Formula & Symmetry & Case & measured & Theory & Result \\
\hline
SrScSn & - & (100) film, film thickness ~7 Å, plane indexed on the ordered lattice, Mn replacing the outermost Sc atoms & - & PBEsol & density of states within about 0.2 eV of the Fermi level 0.944 states/eV per atom; spin polarisation near the Fermi level -36.18 %; largest spin moment on one atom 3.784 μB \\
tetragonal ThAsS (100) & P4/nmm & 4.0 Å thick film & - & TM & density of states within about 0.2 eV of the Fermi level 0.630 states/eV per atom \\
NaMn3O6 & C2/m & (010) surface, 12.6 Å film & - & r²SCAN+rVV10 & electron affinity 4.15 eV \\
hexagonal Ti$_2$Ge (10$\bar{1}$0) & P6$_3$/mmc & 11.6 Å thick film & - & PBEsol & work function 4.16 eV \\
orthorhombic Zr$_2$TiN (010) & Immm & 4.1 Å thick film & - & r²SCAN+SOC & surface energy 1.86 J/m2 \\
zinc-blende ZnTe (110) & - & 8.6 Å thick film & surface energy 0.56 J/m² ((110) face, fracture energy, fracture experiments) & LDA & surface energy 0.41 J/m2 \\
Mg4Hg6Te5S3Se2 & C2 & - & - & HSE06 & calculated band gap 0.82 eV \\
orthorhombic V$_{15}$Co & Cmmm & - & - & AM05 & density of states within about 0.4 eV of the Fermi level 1.465 states/eV per atom \\